First-principles data

Q: What does DFT (r2SCAN) give for the inversion domain boundary of the type IDB* on (11-20) in SiC (space group P63mc) (remark: not checked against measurements)?
A: The fault energy is 530 mJ/m².